DFT results

Si(001)-(2×1):H, reaction H* + H* → H2(g) (recombinative desorption) with one atom from each of two neighbouring top atoms that aren't dimerised (SiH-H and SiH-H), 2.36 nm² surface cell by transition-state theory on rev-vdW-DF2//r2SCAN+rVV10 (remark: r2SCAN+rVV10 missed its lab check on barriers; a lower path may exist) -> log10(k/s⁻¹) at 400 °C -5.5, log10(k/s⁻¹) at 600 °C -1.2, log10(k/s⁻¹) at 800 °C 1.6, log10(k/s⁻¹) at 1000 °C 3.4